Computed values

a Ga dangling bond (backed by three As) with added F near the interface of HfO2 on GaAs(110), 0.9 Å into the GaAs from interface 1, the upper (110) face of GaAs against HfO2
functional: HISS
remark: one site in one model; shallow levels aren't counted; a lower structure may be missing; the passivant also bonds to other atoms
charge state stable throughout the band gap of GaAs: 0.00 e